* low-cristobalite SiO2 (101) facet terminated by single silanols at 4.9/nm², C atom (in C2H8GaHfO3; bonded to 3 H and Ga; one of 2 alike) of the adsorbed product of the step Hf-O-H* + GaMe3 → Hf-O-GaMe2* + CH4 (earlier: HfCl4 binds at O-H and loses Cl as HCl, then H2O replaces the grafted group's Cl with OH, releasing HCl (three times)), coverage 0.61 × 10¹⁴ cm⁻²: HSE06 ΔSCF on r2SCAN+rVV10 geometries (remark: its lab check passed, but had no case like this; the product may have lower forms) EB(C 1s) (adsorbate-free surface E_vac = 0, calibrated to one experimental line) 289.26 eV